First-principles data

crystal & system & theory & remark & core-level Al 2p3/2 binding energy (from the vacuum level of the adsorbate-free surface, calibrated to one measured line) [eV] \\
\hline
clean α-Al$_{2}$O$_{3}$(0001) surface & Al atom (in C2H5Al; bonded to C, and to 3 O of the surface) of reacted AlEt3 (split into C2H5Al (on O) and 2 × C2H5 (on Al)), adsorbed at a surface density of 0.73 × 10¹⁴ per cm² & HSE06 ΔSCF on r2SCAN+rVV10 geometries & its lab check passed, but had no case like this; its calibration, in a metal, may not carry over; other products may be lower & 78.68 \\